Computed values

With r2SCAN+rVV10, we obtain for Ba1 H1 Na1 in P4/nmm, No. 129 a total DOS at the Fermi energy of 0.24 per eV per atom and an unrenormalised electronic heat capacity coefficient of 1.71 mJ/(mol K²).

Calculations on Cu1 F1 S1 in P$\bar{1}$, No. 2 with r²SCAN yield a total DOS at the Fermi energy of 0.25 per eV per atom and an unrenormalised electronic heat capacity coefficient of 1.80 mJ/(mol K²).

Calculations on Mg1 Ni4 Yb1 in F$\bar{4}$3m, No. 216 with r²SCAN yield a total DOS at the Fermi energy of 1.29 per eV per atom and an unrenormalised electronic heat capacity coefficient of 18.24 mJ/(mol K²).

With r2SCAN+rVV10, we obtain for Au1 Ba2 Si1 in R3m, No. 160 a total DOS at the Fermi energy of 0.46 per eV per atom and an unrenormalised electronic heat capacity coefficient of 4.32 mJ/(mol K²).